{"formula": "Si vacancy with added 3 H near the interface of Si2N2O on Si(001)", "case": "depth in Si = 3.5 Å, relative to interface 1", "xc": "hybrid DFT (HSE06)", "remark": "one site in one model; includes a wider rearrangement of the stack; an unsure charge correction; a broken-symmetry spin state; this method missed its lab check", "ε(+1/0) − E_VBM, Si [eV]": 0.92}
{"formula": "N on the Si site near the interface of Si3N4 on Si(001)", "case": "depth in Si = 2.1 Å, relative to interface 1", "xc": "TASK", "remark": "one site in one model; includes a wider rearrangement of the stack; the same calculation in HSE06 missed its lab check", "ε(+1/0) − E_VBM, Si [eV]": 0.28, "ε(0/-1) − E_VBM, Si [eV]": 0.79}
{"formula": "Si vacancy near the interface of HfO2/SiO2 on Si (110)", "case": "0.8 Å into the Si from interface 1, the upper (110) face of Si against SiO2, at a site bonded to 1 O + 3 Si", "xc": "hybrid DFT (HSE06)", "remark": "one site in one model; one charge is only metastable; includes a wider rearrangement of the stack; the carrier is trapped on other atoms nearby; this method missed its lab check", "ε(0/-1) − E_VBM, Si [eV]": 1.32, "thermodynamic transition level (0/-1), energy below the conduction band minimum of Si [eV]": -0.19, "Fermi level above the amorphous SiO2 VBM at which charge states 0 and -1 have equal formation energy [eV]": 4.85, "E_c − E(0/-1), amorphous SiO2 [eV]": 2.62, "Fermi level above the amorphous HfO2 VBM at which charge states 0 and -1 have equal formation energy [eV]": 4.17, "E_c − E(0/-1), amorphous HfO2 [eV]": 1.38}
{"formula": "interstitial B in the Si4O5N2/Si(001) interface region", "case": "0.5 Å into the amorphous Si4O5N2 from interface 2, bonded to 1 O + 2 Si at charge +1, bonded to 1 N + 1 O + 1 Si at charge -1", "xc": "HISS", "remark": "one site in one model; includes a wider rearrangement of the stack; its depth differs with its charge; the same calculation in HSE06 missed its lab check", "ε(+1/-1) − E_VBM, Si [eV]": 1.38}
{"formula": "interstitial H near the interface of Hf0.5Zr0.5O2/SiO2 on Si(001)", "case": "3.1 Å into the amorphous Hf0.5Zr0.5O2 from interface 2, the first interface of SiO2 with Hf0.5Zr0.5O2, bonded to 1 O at charge +1, bonded to 2 Hf + 1 Zr at charge -1", "xc": "DFT (r2SCAN)", "remark": "one site in one model; the glass itself may hold the carrier; the same calculation in HSE06 missed its lab check", "ε(+1/-1) − E_VBM, Si [eV]": 0.74}
{"formula": "Si dangling bond (backed by two O and one Si) with added O near the interface of SiO2 on Si(001) (model 2)", "case": "in the amorphous SiO2, 0.9 Å away from interface 1", "xc": "hybrid DFT (HSE06)", "remark": "one site in one model; a lower structure may be missing; the passivant also bonds to other atoms; this method missed its lab check", "ε(+1/0) − E_VBM, Si [eV]": 0.57, "ε(0/-1) − E_VBM, Si [eV]": 0.95}